First-principles data

Crystal  Symmetry  System  Method  Remark  Result  expt.
Ag2TlVO4  Pmn21  -  PBE+U  -  heat of formation -1.39 eV atom⁻¹  -
hexagonal Sn3P4  P63/m  -  DFT (LDA)  without LO-TO splitting  top zone-centre optical mode 378 1/cm  -
orthorhombic titania  Pnma  strained +2.25% in shear between [100] and [010]  DFT-PBEsol  without LO-TO splitting  top zone-centre optical mode 1007 1/cm  unstrained TiO2 (rutile, P42/mnm): highest zone-centre phonon = 826 cm⁻¹ (B2g, highest Raman-active mode)
GeSi2O6  C2  +1.6% uniaxial strain along [001]  MACE-MPA-0 (machine-learned potential)  -  E_strained − E_unstrained 1.007 meV atom⁻¹; stress along the uniaxial loading direction (positive for tension) 1.476 GPa  -
orthorhombic Lu3GeN3O2  Fmm2  -  DFT-PBEsol  doubtful  hole eff. mass (directional harmonic avg.) 0.959 m_0  -
rhombohedral bismuth antimonide  R3m  -  DFT-PBE  -  compression modulus 32 GPa  -
cubic VFe3N  Pm-3m  -  DFT-PBEsol  doubtful  heat of formation -0.14 eV atom⁻¹  -
hexagonal CsBa2PI2  P-6m2  strained +3.38% in shear between [0001] and [11-20]  PBE+D3  -  electron effective mass 0.32 m_0  -
tetragonal TlYTe2  I4/mcm  -  GW (G₀W₀@PBE)  -  computed lowest direct band-gap energy E_dir 1.802 eV  -
clinoenstatite (MgSiO3)  P21/c  +1.12% shear strain between [010] and [001]  HSE06@PBE  -  computed band gap 6.50 eV  unstrained MgSiO3 (enstatite, Pbca): band gap = 8.8 eV (300 K, normal-incidence specular reflectance)
hexagonal Sc3V3N8  P-6  -  hybrid DFT (HSE06)  -  computed lowest direct band-gap energy E_dir 1.999 eV  -
monoclinic TaMoSe4  P2/m  -  rev-vdW-DF2  -  heat of formation -0.62 eV atom⁻¹  -